According to r2SCAN, V_O–N complex near the a-HfO₂/a-In₃GaZn₂O₈ interface (0.5 Å into the a-In₃GaZn₂O₈ from interface 2) (remark: one site in one model; shallow levels aren't counted; includes a wider rearrangement of the stack) has an equilibrium trap charge state with EF at Ev of a-In₃GaZn₂O₈ of 3 e and a stable charge state at the CBM of amorphous In₃GaZn₂O₈ of 1 e.
According to TASK, oxygen vacancy near the a-Al₂O₃/a-In₃GaZn₂O₈ interface (interface 1, depth 6.8 Å into a-In₃GaZn₂O₈, CN(Ga) = 1, CN(In) = 1, CN(Zn) = 2) (remark: one site in one model; shallow levels aren't counted; includes a wider rearrangement of the stack; a lower structure may be missing) has an equilibrium trap charge state with EF at Ev of a-In₃GaZn₂O₈ of 2 e and a stable charge state at the CBM of amorphous In₃GaZn₂O₈ of 0.00 e.